First-principles data

TiAsCl (space group P3m1, #156) / DFT (LDA) / hole conductivity effective mass (directional harmonic mean): 1.373 m0 / GH: 26.03 GPa / VRH-averaged elastic modulus E: 63.70 GPa / c11: 114.4 GPa / c12: 27.18 GPa
KScPb2O6 (space group Amm2, #38), cell parameters taken from KScTi2O6 / DFT (r2SCAN) (remark: doubtful) / hole conductivity effective mass (directional harmonic mean): 1.398 m0
NaBiSe2 (space group R3m, #160) / DFT-PBE / hole conductivity effective mass (directional harmonic mean): 0.358 m0
La2LuAlO6 (space group C2/m, #12) / DFT (r2SCAN) / hole conductivity effective mass (directional harmonic mean): 1.381 m0
ZrSn3O8 (space group P2, #3) / DFT-PBE (remark: doubtful) / hole conductivity effective mass (directional harmonic mean): 3.071 m0
ordered AlTe0.5Se0.5 (space group R3m, #160) / PBE+D3(BJ) / hole conductivity effective mass (directional harmonic mean): 0.342 m0 / GH: 17.76 GPa / VRH-averaged elastic modulus E: 43.98 GPa / c11: 81.42 GPa / c12: 20.91 GPa
ordered Ba0.5Ca0.5SnO3 (space group P4/mmm, #123) / DFT-PBE (remark: doubtful) / hole conductivity effective mass (directional harmonic mean): 1.924 m0
Sr2BiTaO6 (space group Pmm2, #25) / vdW-DF2 (remark: doubtful) / hole conductivity effective mass (directional harmonic mean): 1.122 m0
ordered In0.8Al0.2P (space group Imm2, #44), under 2 GPa / DFT-PBEsol / hole conductivity effective mass (directional harmonic mean): 0.183 m0
Ag5PS4Cl2 (space group Amm2, #38), ε_[001] = +1%, uniaxial / DFT-PBEsol (remark: doubtful) / hole conductivity effective mass (directional harmonic mean): 1.441 m0
ordered CsSnCl1.5Br1.5 (space group P4mm, #99) / DFT-PBE / hole conductivity effective mass (directional harmonic mean): 0.148 m0
K2O (space group Fm-3m, #225) / DFT (r2SCAN) (remark: doubtful) / hole conductivity effective mass (directional harmonic mean): 4.211 m0
K2BaGeO4 (space group I-4) / AM05 / hole conductivity effective mass (directional harmonic mean): 7.807 m0
ScB6N7 (space group Fmm2, #42), cell parameters taken from AlB6N7 / DFT (LDA) / hole conductivity effective mass (directional harmonic mean): 1.315 m0
Ba2BiNbO6 (space group Fm-3m) / DFT-PBEsol / hole conductivity effective mass (directional harmonic mean): 0.336 m0
SnMgO2 (space group P2_1/m, #11), under biaxial strain of -0.5% in the (001) plane / PBE+D3(BJ) / hole conductivity effective mass (directional harmonic mean): 1.292 m0 / ΔE vs. the undeformed cell: 0.131 meV/atom / half-trace of the in-plane stress tensor (compression negative): -0.262 GPa
ordered W0.5Mo0.5S0.75Se1.25 (space group P3m1, #156), under biaxial strain of +0.75% in the (0001) plane / GFN1-xTB (tight binding) / hole conductivity effective mass (directional harmonic mean): 0.812 m0 / ΔE vs. the undeformed cell: 1.208 meV/atom / half-trace of the in-plane stress tensor (compression negative): 1.375 GPa
InGaScAlO6 (space group Cm), +2.4% biaxial strain in the (001) plane / DFT (r2SCAN) / hole conductivity effective mass (directional harmonic mean): 2.703 m0
YScGa2N4 (space group Cm), at 3 GPa / DFT-PBE (remark: doubtful) / hole conductivity effective mass (directional harmonic mean): 0.590 m0
B5P3N2 (space group R3m) / GFN1-xTB (tight binding) / hole conductivity effective mass (directional harmonic mean): 0.318 m0 / GH: 149.6 GPa / VRH-averaged elastic modulus E: 367.5 GPa / c11: 403.2 GPa / c12: 134.5 GPa
ordered Mg2Cd0.5Zn0.5As2 (space group Pm, #6) / PW91 / hole conductivity effective mass (directional harmonic mean): 0.329 m0
ordered Sn0.25Ge0.25Si0.5O2 (space group P1, #1) / GLLB-SC (remark: doubtful) / hole conductivity effective mass (directional harmonic mean): 3.726 m0
ordered W0.5Mo0.5S1.75Se0.25, 2D slab, +0.5% equibiaxial in-plane strain / DFT-PBEsol (remark: doubtful) / hole conductivity effective mass (directional harmonic mean): 2.870 m0
Al2O3 (space group R-3, #148) / DFT (LDA) / hole conductivity effective mass (directional harmonic mean): 2.004 m0
Bi2SeTe2, sheet, -2% uniaxial strain in its plane, at right angles to a shortest lattice vector / DFT (r2SCAN) / hole conductivity effective mass (directional harmonic mean): 0.442 m0
ordered W0.25Mo0.75S2 (space group P-6m2, #187) / DFT (LDA) / hole conductivity effective mass (directional harmonic mean): 0.773 m0
ordered Ge0.25Si0.75O2 (space group C2/m, #12) / DFT-PBE / hole conductivity effective mass (directional harmonic mean): 1.311 m0
HfZr2SiO8 (space group Amm2), on the lattice of HfZr2GeO8 / r2SCAN+rVV10 / hole conductivity effective mass (directional harmonic mean): 3.197 m0
HfSnCl8 (space group P2) / DFT-PBE (remark: doubtful) / hole conductivity effective mass (directional harmonic mean): 2.435 m0
CuAgCl2 (space group P-4m2) / DFT-PBEsol (remark: doubtful: the gap is so narrow that the bands may be inverted) / hole conductivity effective mass (directional harmonic mean): 0.538 m0
Sr6GaN5 (space group P6_3/mcm, #193) / DFT-PBE / hole conductivity effective mass (directional harmonic mean): 2.337 m0 / GH: 27.72 GPa / VRH-averaged elastic modulus E: 72.10 GPa / c11: 113.5 GPa / c12: 45.45 GPa
InMnBr3 (space group R3m, #160) / DFT-PBEsol (remark: not the ground state; doubtful) / hole conductivity effective mass (directional harmonic mean): 0.410 m0